1. 2H-WSe2 [P63/mmc], N on Se's site next to a vacancy of Se, 2H polytype, at the measured lattice, charge -1: r²SCAN (remark: such values missed their lab check, which had only other elements; the ground state's spin is unsure) initial-state W 4f core-level binding energy shift relative to the pristine crystal for an atom 3.5 Å from the defect center -0.43 eV, initial-state W 4f core-level binding energy shift relative to the pristine crystal for an atom 3.6 Å from the defect center -0.29 eV, initial-state Se 3d core-level binding energy shift relative to the pristine crystal for an atom 3.6 Å from the defect center -0.35 eV, initial-state chemical shift of the Se 3d binding energy with respect to the defect-free host, averaged over 2 atoms located 4.2 Å from the center of the defect -0.33 eV, initial-state chemical shift of the Se 3d binding energy with respect to the defect-free host, averaged over 2 atoms located 4.3 Å from the center of the defect -0.39 eV, initial-state Se 3d core-level binding energy shift relative to the pristine crystal for an atom 4.8 Å from the defect center -0.33 eV